DFT results

Calculations on the reaction Si-CH3 + CH3OH → Si-OCH3 + CH4 of one molecule with one Si-CH3 bond in hydrogenated amorphous silicon carbonitride (SiCN:H) with 39% H (modelled as Si36N22C28H54) (at one 1.87 Å bond picked as typical, with the attacked Si bonded to 1 N and 3 C, and the leaving C to 3 H and 1 Si at angles of 111°, 111° and 112° to the bond) with r²SCAN on r²SCAN+rVV10 geometries (remark: not checked against measurements; the glass is a bond-switching model) yield an initial-state energy (molecule next to the bond) referenced to the free gas and the bare glass of -0.26 eV.